{"compound": "trigonal ScCrTeO6", "space_group": "P-31c, #163", "method": "r2SCAN", "max. atomic moment [Bohr magnetons]": 2.38, "magnetization [T]": 0.00, "energy of the lowest non-ferromagnetic order relative to the ferromagnetic state [meV per magnetic atom]": -9}